Simulation summary

crystal  symmetry  system  functional  remark  extrinsic diffusion activation energy (fixed vacancy concentration) [eV]
rhodium aluminide  #221  chromium diffusion via vacancies, substituting for Rh, as a complex with a vacant Rh site  r²SCAN  this method missed its lab check; an upper bound  3.55